Computed values

Within LDA, AuAgCl$_{6}$ (#148) (-1% isotropic strain within the (0001) plane) is found to have an average volume per atom of 21.1 Å3/atom.